Calculated properties

crystal, space group, theory, formation energy [eV per atom]
PbP2O6, P21/c, r2SCAN meta-GGA, -2.19
Al5CuCo2Ti2, P4/mbm, r2SCAN meta-GGA, -0.37
Tm6SeO12, R-3, r2SCAN meta-GGA, -3.35
FeZnBi2O6, R3, r²SCAN+U, -1.39
Cu3SrRb2F12, C2/m, r2SCAN meta-GGA, -2.50
GaZn2NiSr, P4/mmm, r2SCAN meta-GGA, -0.27
Zn2CuIrBa4, P-6m2, r²SCAN+rVV10, -0.19
PuHgPbBr6, P312, r²SCAN+rVV10, -1.18